In2SSe (GaSe structure) bilayer, layers ordered Se-In-In-S then S-In-In-Se going up, under AbbA BccB → AbbA CaaC sliding, sites lettered from the bottom, anions in capitals
functional: LDA
remark: not checked against measurements; the LDA lacks long-range dispersion
energy per unit area required to separate the layers: 10.08 meV Å⁻²

ZrSSe (S-Zr-Se from the bottom) on SnSe2 bilayer as its top layer slides from the AbC AbC into the AbC BcA stacking, sites lettered from the bottom, anions in capitals, strained to a common lattice
functional: optB86b-vdW
remark: not checked against measurements; sensitive to the choice of valence shells
AbC AbC stacking interlayer binding energy: 20.85 meV Å⁻²
sliding barrier relative to AbC AbC stacking: 23.43 meV per unit cell
areal sliding energy barrier out of AbC AbC stacking: 1.907 meV Å⁻²
sliding activation energy out of AbC BcA stacking: 4.71 meV per unit cell
peak interlayer shear stress out of AbC AbC stacking: 353 MPa

InS monolayer with the GaSe structure on polar monolayer Ga2Se3 with the α-In2Se3 structure, 1×1 on 1×1 cells, the polar layer strained to fit, the polar layer's dipole towards GaSe-type InS, which lies on its fourfold side
functional: optB86b-vdW
remark: not checked against measurements; sensitive to the choice of valence shells
energy per unit area required to separate the layers: 19.16 meV Å⁻²
interlayer gap Δz between the interfacial atomic planes: 3.000 Å

parallel bilayer of H-WTe2 on PtS2 sliding from AbC AbA to AbC BcB stacking, sites lettered from the bottom, anions in capitals, strained to a common lattice
functional: LDA
remark: not checked against measurements; the LDA lacks long-range dispersion
interlayer binding energy (in AbC BcB stacking): 14.48 meV/Å²